First-principles data

Si at the Σ7 (111) twist grain boundary in fcc Cu, substituting for Cu, 0.86 solute atoms per nm² by DFT-r2SCAN (remark: the solute changed the boundary's structure) => closest Si-Cu approach 2.43 Å, q_Bader(Si solute) 0.10 e, normal expansion relative to the clean grain boundary 0.00 Å